r²SCAN+rVV10 predicts that the band of the bend of OH bonded to Si (mixed with the Si-O stretch of OH bonded to Si; motion of the slab's own bonds; one mode per cell) at the reacting site before the step O-H* + Hf(OEt)4 → O-Hf(OEt)3* + EtOH on α-cristobalite SiO₂(101) slab bearing 4.9 single silanols (≡Si-OH) per square nanometer of surface (cell covering 1.6 square nanometres) has a contribution of the assigned motion to the band of 61 %.
r²SCAN+rVV10 predicts that the band of the bend of CH bonded to two C and Ru (mixed with the C-C stretch of CH bonded to two C and Ru; the highest in wavenumber of 7 such; 2 modes per cell) at the reacting site after the step RuCp2 → Ru(C5H5)* + C5H5* on Ru(0001), with a quarter layer of O in hcp hollows (2×2) (1.0 nm² cell) (remark: the product may have lower forms) has a contribution of the assigned motion to the band of 61 %.
r²SCAN+rVV10 gives the band of the antisymmetric stretch of H bonded to Mo and Si (mixed with the symmetric stretch of H bonded to Mo and Si; 2 modes per cell) at the reacting site after the step SiH4 → SiH3* + H* on pristine Mo(110) (cell covering 1.1 square nanometres) (remark: the product may have lower forms) a contribution of the assigned motion to the band of 60 %.
r²SCAN+rVV10 gives the band of the wag of BH2 bonded to B and N (the lower in wavenumber of 2 such; 2 modes per cell) at the reacting site after the step N-H* + B2H6 → N-B2H5* + H2 on β-Si3N4(0001) with 6.0 NH2 and 6.0 NH per nm² (1.5 nm² cell) (remark: the product may have lower forms) a contribution of the assigned motion to the band of 52 %.
r²SCAN+rVV10 predicts that the band of the twist of SiH2 bonded to N and O (mixed with the C-C stretch of CH3 bonded to C; one mode per cell) at the reacting site before the step O-SiH2(NHtBu)* + H2O → O-SiH2(OH)* + tBuNH2 (earlier: SiH2(NHtBu)2 binds at O-H and loses NHtBu as tBuNH2) on amorphous InGaZnO4 with 6.9 OH per nm² (1.2 nm² cell) (remark: one small patch, and a learned potential made the glass) has a contribution of the assigned motion to the band of 47 %.